DFT results

Calculations on ZnAg2Sr8 in C2/m, #12 with r2SCAN meta-GGA yield a bulk modulus B of 15.9 GPa.
Calculations on UCa4K2Si4O16 in P-1, #2 with r²SCAN shifted to the HSE06 gap yield an energy at which direct absorption first reaches 1 per micrometre of 4.79 eV, a computed excess of the optical onset over the energy gap of 0.77 eV, an energy at which direct absorption first reaches 10 per micrometre of 5.70 eV, a direct optical absorption coefficient α at λ = 589 nm of 0.00 per μm and an ideal PCE at 0.5 μm absorber thickness (direct transitions only) of 0.0 %.